First-principles data

Calculations on randomly placed Ge atoms on Si sites in CoSi2 in Fm-3m (2.9 per 100 lattice sites, or 4% of the Si sites) with DFT-PBEsol yield a closest Ge···Ge contact of 2.70 angstrom, a d<sub>min</sub>(Ge–Co) of 2.33 angstrom, a d<sub>min</sub>(Ge–Si) of 2.66 angstrom, a closest Co···Co contact of 3.68 angstrom, a d<sub>min</sub>(Co–Si) of 2.26 angstrom and a closest Si···Si contact of 2.61 angstrom.